crystal	symmetry	system	method	remark	result
N2O adsorbed on Ru(0001) precovered with 5.9 CH3 per nm²	-	1.02 nm² cell	optB88-vdW//rev-vdW-DF2	the same calculation in rev-vdW-DF2 missed its lab check on clean surfaces	adsorption energy (negative if bound) -1.32 eV
SiC	P63mc	Nb on Si's site at the C core of the basal 90° Shockley partial, 4H polytype, Burgers vector 1/3⟨1-100⟩, line along ⟨11-20⟩, glide plane (0001), core structure: glide set, with the double-period reconstruction, one defect per 12.3 Å of line	HSE06 on r2SCAN geometries	the same calculation in r2SCAN missed its lab check in Si	binding energy to the dislocation (positive if they attract, Fermi level 0.49 eV above the valence band) 0.94 eV; binding energy to the dislocation (positive if they attract, Fermi level 2.91 eV above the valence band) 2.91 eV
missing O atom at the (010) 180° domain wall of ferroelectric orthorhombic HfO2 (space group Pca2₁)	-	with the tetragonal pattern kept and the polar layers in register, at +1% biaxial strain across the polar axis, charge 0, defect at (0.25, 0.75, 0.25) of the non-polar parent's cell, 3-fold O site, one defect per 53 Å² of wall, wall moving with oxygen staying in its cation tetrahedron	HSE06 on r2SCAN+rVV10 geometries	not checked against measurements	barrier for the wall to step through the defect (easier direction) 0.164 eV; barrier for the wall to step through the defect (harder direction) 0.165 eV; highest overall climb for the wall to pass the defect (easier direction) 0.392 eV; highest overall climb for the wall to pass the defect (harder direction) 0.393 eV; barrier for the same area of wall without the defect 0.318 eV
Hf at the Σ13 (320)[001] symmetric tilt grain boundary in fcc Cu	-	Γ = 1/0.69 atoms/nm²	GGA-PBEsol	only its sign in r2SCAN was checked against measurements	Rice-Wang change in the work of separation per solute atom (negative if embrittling) (solute left where the cleavage finds it) 1.08 eV
bare Ge(100), with buckled dimers (p(2×2))	-	band of the symmetric C-H stretch of CH3 bonded to N (the higher in wavenumber of 2 such; 2 modes per cell) at the reacting site after the step Hf(NEtMe)4 → Hf(NEtMe)3* + NEtMe*, 1.3 nm² cell	rev-vdW-DF2	the product may have lower forms	harmonic wavenumber (intensity-weighted mean) 2893 cm-1
Q³ α-cristobalite SiO2(101) surface (4.9 SiOH nm⁻²)	-	band of the twist of CH2 bonded to C and Mo (mixed with the rock of CH3 bonded to C; one mode per cell) at the reacting site after the step O-MoCl4* + BEt3 → O-MoEtCl3* + BEt2Cl (earlier: MoCl5 binds at O-H and loses Cl as HCl), in-plane cell area of 1.6 nm²	rev-vdW-DF2	such values missed their lab check in r2SCAN+rVV10; the product may have lower forms	harmonic wavenumber 858 cm-1
hydroxyl-covered α-Al2O3(0001) bearing 5.1 bridging and 5.1 terminal OH per nm²	-	Cl atom (in ClH2Si; bonded to Si; accepting an H bond from O) of reacted SiH2Cl2 (split into ClH3OSi (with OH from the slab, with no bond to the surface) and Cl (on Al)), coverage = 0.73/nm2	r2SCAN+rVV10	other products may be lower	bond length Cl-Si 2.08 Å; hydrogen-bond length from H to its acceptor (accepted from O) 2.39 Å; height above the adsorbate-free surface's top heavy atom 2.5 Å
N vacancy near the interface of SiO2 on Si3N4 (model 2)	-	4.9 Å from interface 2 in a-Si3N4, coordinated by 3 Si	HISS	one site in one model; a metastable level in HSE06; the carrier is trapped on other atoms nearby; its rebonding leaves an atom further out short of a bond; the same calculation in HSE06 missed its lab check	transition level above valence band of amorphous Si3N4 (+3/+2) 2.12 eV; transition level above valence band of amorphous Si3N4 (+2/+1) 1.32 eV
Ir(111) (clean surface)	-	C atom (in C2H6N; bonded to 3 H and N; one of 2 alike) of the adsorbed product of the step Ti(NMe2)4 → Ti(NMe2)3* + NMe2*, coverage = 0.98/nm2	PBEsol ΔSCF on r2SCAN+rVV10 geometries	not checked against measurements; the product may have lower forms	core-level C 1s binding-energy shift (relative to C bonded to 3 H and N in gaseous Ti(NMe2)4, a mean over 8 such atoms, after adding the adsorbate-free surface's work function) -0.12 eV
amorphous In-Ga-Zn-O (In:Ga:Zn = 2:1:3)	-	Zn atom (bonded to 4 O; 3.60 Å from the defect) at an O vacancy (charge +2; the missing O was bonded to 3 In and 1 Zn; nearest metals In at 2.2 Å, Zn at 2.4 Å, In at 2.4 Å, In at 2.5 Å and Zn at 2.8 Å)	LAK on r2SCAN geometries	such values missed their lab check; a learned potential made the glass	quadrupole coupling C_Q of ⁶⁷Zn -16.1 MHz
bare θ-TaN(0001), ending in Ta	-	ordered monolayer of the carboxylic acid C7H6O2 (R-COOH → RCOO* + ½ H2, R = phenyl), 4.48 molecules per nm², 2 per cell	rev-vdW-DF2	not checked against measurements	work function of the uncoated surface 5.27 eV
MgO	-	Al–B defect pair (AlMg–BMg), charge +1, spin 1/2, about Cs symmetry, nucleus: Mg with 6 O at 2.04 to 2.12 Å and 1 B at 2.53 Å, 2.53 Å from the atom with the most spin	DD-PBE0 on HSE06 geometries	-	quadrupole coupling eQVzz/h of ²⁵Mg -1.54 MHz; net spin on the atom (in its Voronoi cell) 0.005 electrons
baddeleyite (ZrO2)	-	Pd substituting for Zr (PdZr), charge +2, spin 1, about C1 symmetry, nucleus: O with 1 Pd at 1.99 Å and 2 Zr at 2.33 to 2.45 Å, with the most spin	PBEsol on HSE06 geometries	a lower, rearranged state exists	isotropic ¹⁷O hyperfine coupling a -13.4 MHz; axial ¹⁷O hyperfine coupling b (A∥ = a + 2b) -35.5 MHz; quadrupole coupling eQVzz/h of ¹⁷O -3.99 MHz; net spin on the atom (in its Voronoi cell) 0.622 electrons
a free-standing (001) film of 6 cation layers cut from monoclinic (P21/c) Hf0.5Zr0.5O2	-	Hf and Zr in alternate planes, 2×1 cell, bare, doped with 2 La for Hf and 1 O vacancy per 53 Å² cell, dopants in the second cation layer at the face with the lower vacuum level before doping	one-shot HSE06 on r2SCAN+rVV10 orbitals and geometries	not checked against measurements; the doped film is only metastable	solution energy (taking up hexagonal La2O3 and giving off monoclinic HfO2) 0.500 eV per La
reaction SiH2I2* → SiHI2* + H* on Si-terminated C54-TiSi2(111) precovered with 3.9 (Cp) per nm²	-	in-plane cell area 1.82 nm²	harmonic transition-state theory on RPBE//rev-vdW-DF2	the layer has a lower arrangement that the search missed; the layer rearranges into a higher form than its reference, and a lower one may exist; any barrier to entering the layer is left out; only an estimate, as no saddle converged	log10 of the reaction probability per collision from the gas (300 °C, if the layer doesn't block it) -25.1
the gas-phase protolysis MoF5 + CH3CH(CH3)OH → Mo(CH3CH(CH3)O)F4 + HF	-	-	ωB97M-V//ωB97X-D3(BJ)	this method missed its lab check on transition metals' reaction enthalpies	reaction enthalpy at 298 K -34.5 kJ/mol; Gibbs energy of reaction at 100 °C and 1 bar -21.0 kJ/mol; Gibbs energy of reaction at 200 °C and 1 bar -17.2 kJ/mol; Gibbs energy of reaction at 300 °C and 1 bar -13.5 kJ/mol; Gibbs energy of reaction at 400 °C and 1 bar -9.9 kJ/mol
amorphous In-Ga-Zn-O (In:Ga:Zn = 4:2:3)	-	O atom (neighbours Ga at 1.93 Å (which has 3 O), Zn at 2.06 Å (5 O), In at 2.11 Å (6 O), In at 2.30 Å (6 O); 3.07 Å from the defect) at an O vacancy (charge 0; the missing O was bonded to 1 In, 1 Ga and 1 Zn; nearest metals Ga at 1.7 Å, Zn at 1.9 Å, In at 2.4 Å, Zn at 3.0 Å and Zn at 3.5 Å), 1 eV line broadening, absolute energy scale set by the measured peak of ZnO	r2SCAN with a full core hole	not checked against measurements; a learned potential made the glass	peak cross-section of the O K-edge absorption (1st of 2 peaks) 1.03 Mb; peak cross-section of the O K-edge absorption (2nd of 2 peaks) 0.92 Mb
Si	-	Au–Cr defect pair (Au_Si–Cr_i), spin magnetic moments of 3 and 4 μB in charge states 0 and -1, respectively	DD-r2SCAN	from an extrapolated curve; such barriers missed their lab check, and real ones can be far lower	classical capture barrier from the configuration-coordinate curves (electron capture at charge 0) 0.01 eV; classical capture barrier from the configuration-coordinate curves (hole capture at charge -1) 1.75 eV
bare Pd(111)	-	C atom (in C6H18N3Ti; bonded to 3 H and N; one of 6 alike) of the adsorbed product of the step Ti(NMe2)4 → Ti(NMe2)3* + NMe2*, coverage 0.95 per nm²	RPBE ΔSCF on r2SCAN+rVV10 geometries	its lab check passed, but had no case like this; the product may have lower forms	core-level C 1s binding energy (from the Fermi level, calibrated to one measured line) 285.24 eV
GaAs	-	Ga–Li defect pair (Ga_As–Li_i), charge -1, atom: As with 4 Ga at 2.45 to 2.54 Å and 1 Li at 2.56 Å, 2.6 Å from the defect	r2SCAN ΔSCF	such values missed their lab check; one k-point can split like atoms by about 0.3 eV	core-level As 3d binding-energy shift (relative to the perfect crystal) -0.24 eV; initial-state part of the As 3d shift (relative to the perfect crystal) -0.20 eV; final-state (screening) part of the As 3d shift (relative to the perfect crystal) -0.04 eV
amorphous In-Ga-Zn-O (In:Ga:Zn = 2:1:1)	-	O atom (neighbours Zn at 1.94 Å (which has 4 O), In at 2.06 Å (2 O), In at 2.10 Å (6 O); 3.34 Å from the defect) at an O vacancy holding one H (charge 0; as H on metal; the missing O was bonded to 1 In, 1 Ga and 1 Zn; nearest metals Ga at 1.7 Å, Zn at 1.9 Å, In at 2.5 Å, In at 3.7 Å and In at 3.9 Å)	r2SCAN meta-GGA	a learned potential made the glass; it may ionize in a larger cell; this form is never the stable one in HSE06	net s spin on the atom (in its PAW sphere) 0.006 electrons; net p spin on the atom (in its PAW sphere) 0.057 electrons
oxygen interstitial near the heterointerface of an amorphous Al2O3 film on amorphous InGa3Zn2O8	-	at a depth of 3.6 Å in amorphous Al2O3 from interface 1, bonded to 1 Al + 1 O for q = +1 and to 4 Al for q = -2	TASK	one site in one model; a metastable level in HSE06; the same calculation in HSE06 missed its lab check	transition level above valence band of amorphous InGa3Zn2O8 (0/-1) 1.03 eV; transition level above valence band of amorphous InGa3Zn2O8 (-1/-2) 1.34 eV
amorphous form of In2O3	-	O atom (bonded to 4 In; 2.84 Å from the defect) at an O vacancy (charge +2; the missing O was bonded to 4 In; nearest metals In at 2.1 Å, In at 2.3 Å, In at 2.6 Å, In at 2.7 Å and In at 3.3 Å)	r2SCAN meta-GGA	not checked against measurements; a learned potential made the glass; without the cell's charged background, about 0.2 eV higher per unit of positive charge; with the core hole its sign may differ	initial-state O 1s binding-energy shift (relative to its element's mean in the defect-free film) 0.20 eV; initial-state O 1s binding-energy shift (relative to the same atom without the defect) 0.20 eV
Ga interstitial in a-Cu50Zr50	-	largest interstitial voids as initial sites, relaxed, arithmetic mean over sites	r2SCAN meta-GGA	not checked against measurements; a learned potential made the glass; other atoms move most in some hops	solution energy at the easiest hop's saddle (against bulk Ga) 0.12 eV
amorphous In-Ga-Zn-O (In:Ga:Zn = 10:1:1)	-	O atom (neighbours Ga at 1.85 Å (which has 4 O), In at 2.15 Å (6 O), In at 2.17 Å (5 O), In at 2.31 Å (6 O)), quenched sample no. 5, free of defects, convolved with a 1 eV broadening function, energies calibrated on the observed peak of ZnO	r2SCAN with a full core hole	such values missed their lab check; a learned potential made the glass	onset of the O K-edge absorption (where the cross-section reaches 0.25 Mb) 532.09 eV; centroid of the O K-edge absorption (over 528 to 548 eV) 538.74 eV; peak energy of the O K-edge absorption (1st of 2 peaks) 534.3 eV; peak energy of the O K-edge absorption (2nd of 2 peaks) 540.7 eV
I-covered Al(100) at a coverage of 9.4 I atoms/nm², starting from the clean surface	-	surface area of 1.27 nm² per cell	r2SCAN+rVV10	a rebuilt layer, which a real surface needn't reach; from a provisional projection	mean ICOHP of the intact back bonds to Al before the modification (lifted surface Al bonded to 3 I of the added atoms) -2.57 eV; mean ICOHP of the intact back bonds to Al after the modification (lifted surface Al bonded to 3 I of the added atoms) -2.67 eV
amorphous In-Ga-Zn-O (In:Ga:Zn = 2:1:2)	-	Ga atom (bonded to 5 O; 2.75 Å from the defect) at an O vacancy with one H 3.2 Å away (charge -1; as H on metal; the missing O was bonded to 1 In, 1 Ga and 2 Zn; the metals nearest to the vacant site are Ga at 1.5 Å, In at 1.9 Å, Zn at 2.2 Å, In at 3.0 Å and In at 3.6 Å)	HSE06 on r2SCAN geometries	such values missed their lab check; a learned potential made the glass; metals trap two of the electrons, and in HSE06 such forms are almost never as stable as charge +1	quadrupole coupling C_Q of ⁷¹Ga 24.2 MHz
β-Ga2O3	C2/m	Nb substituting for Ga (NbGa), charge +1, spin 1/2, on the Ga site with 6 O at a mean 2.00 Å, about Cs symmetry, nucleus: Nb with 6 O at 1.97 to 2.14 Å, part of the defect and with the most spin	HSE06 hybrid DFT	transition-metal guests' couplings missed their lab check; much of the isotropic part may be the PAW potential's error; the PAW potential put a test molecule's isotropic part far off; the orbital term is left out, and may be large	isotropic ⁹³Nb hyperfine coupling a -151 MHz
BP	F-43m	Ge substituting for P at the B core of a 30° Shockley partial, Burgers vector 1/6⟨112⟩, line along ⟨110⟩, glide plane (111), core structure: glide set, with its core atoms paired along the line, one defect per 12.8 Å of line	r2SCAN meta-GGA	this method missed its lab check in Si; includes the potential of a charged line, which depends on the cell	binding energy to the dislocation (positive if they attract, charge -1) 0.15 eV
uncoated wurtzite-phase ZnO (10-10)	-	ordered monolayer of the thiol C11H24OS (R-SH → RS* + H*, R = 11-hydroxyundecyl, H* on a surface anion), packing density 3.98 molecules/nm², 2 per supercell	BEEF-vdW on rev-vdW-DF2 geometries	not checked against measurements	reaction energy per molecule (from the uncoated surface and the gas, negative if favourable) -2.34 eV
Rh	Fm-3m	zirconium atoms randomly occupying rhodium lattice sites, mean over directions with stationary atoms, 12.0 defects for every 100 sites of the host lattice	PBEsol + Kubo-Greenwood	-	residual resistivity 38.3 μΩ cm; residual resistivity per defect concentration 3.2 μΩ cm per % of sites
gaseous MoCl5(NCO)	-	name: pentachloro(isocyanato)molybdenum	G0W0@ωB97X-D3(BJ)//ωB97X-D3(BJ)	not checked against measurements	binding energy of occupied level 13 (counted from the highest, with levels of like energy grouped) 16.9 eV; binding energy of occupied level 14 (counted from the highest, with levels of like energy grouped) 18.0 eV; binding energy of occupied level 15 (counted from the highest, with levels of like energy grouped) 18.9 eV; binding energy of occupied level 16 (counted from the highest, with levels of like energy grouped) 24.7 eV; binding energy of occupied level 17 (counted from the highest, with levels of like energy grouped) 25.1 eV; binding energy of occupied level 18 (counted from the highest, with levels of like energy grouped) 25.6 eV